Simulation summary

Ca9Sb3N2 (P-3m1) was studied in r2SCAN+rVV10, where its Ca 3d PDOS at EF (states/eV/Ca atom) equals 0.24, its Sb 5s PDOS at EF (states/eV/Sb atom) equals 0.006, its Sb 5p PDOS at EF (states/eV/Sb atom) equals 0.033 and its N 2p PDOS at EF (states/eV/N atom) equals 0.009.

Ca2GdMoO6 (P21/c) was studied in r2SCAN+U, where its atomic volume equals 13.2 Å^3/atom.

Within r²SCAN, BiIr4S8 (C2/m) is found to have a plasma energy of 1.74 eV, an rms electron group velocity at EF of 7.68 ×10⁵ m/s, a product of electrical resistivity ρ and carrier mean free path λ of 126 ×10⁻¹⁶ Ω m², a ħω_p,min of 0.16 eV, a maximum Drude plasma frequency of 2.94 eV and a ρ × λ (best axis) of 44.0 ×10⁻¹⁶ Ω m².

Within r²SCAN, MnAu5Zn4 (P4/mmm) (remark: metallic, and in good metals electrons carry most of the heat) is found to have a bulk-to-shear modulus ratio of 5.48, a vl of 3.47 km s⁻¹, a transverse elastic wave velocity vt of 1.33 km s⁻¹, a Debye-averaged speed of sound of 1.51 km s⁻¹, a Debye temperature θD of 179 K and a minimum lattice thermal conductivity of 0.54 W/mK.

GdWO4I (C2/m) was studied in r²SCAN, where its electron effective mass mn* (density of states) equals 4.4 m₀, its effective conduction band density of states (300 K) equals 2.3e+20 cm^-3, its spacing of the two lowest conduction bands in the spin channel of the CBM equals 0.08 eV, its ΔE from CBM to opposite-spin CBM equals 0.01 eV, its mh* equals 0.70 m₀ and its hole DOS mass mdh equals 4.4 m₀.

Within r2SCAN+U+rVV10, Cs3NaCr2Cl9 (P-3m1) is found to have a calculated energy band gap of 0.26 eV.

Within r²SCAN, Pd8SbAs2 (C2/m) is found to have a L* value of 78, an a* value of 1, a b* coordinate in CIELAB colour space of 9 and a chroma (C*ab) of 9.

Within r²SCAN, Mg6Cu2Al (Immm) is found to have an ε″ (interband, 0.5 eV) of 149, an ε″ (interband, 0.75 eV) of 128, an ε″ (interband, 1 eV) of 81, an ε″ (interband, 1.25 eV) of 51, an ε″ (interband, 1.5 eV) of 36 and an ε″ (interband, 2 eV) of 16.